tetragonal SrTiO3 (I4/mcm), Nb on Ti's site, charge +1, atom: Sr with 12 O at 2.65 to 2.88 Å, 3.4 Å from the defect by DFT-r2SCAN => Sr Bader charge q (ground state) 1.63 e, defect-induced change in the Bader charge on strontium 0.00 e
hexagonal lanthana (P3̄m1, No. 164), Hf on the La site paired with Sr on the La site, charge -2, on the O site with 4 La at 2.37 to 2.45 Å, atom: Sr with 7 O at 2.42 to 3.01 Å, part of the defect by DFT-r2SCAN => Sr Bader charge q (ground state) 1.57 e